Crystal; Symmetry; Theory; Electronic DOS at the Fermi energy [per eV per atom]
Mg3Fe2Ga; Fd-3m; r²SCAN; 0.39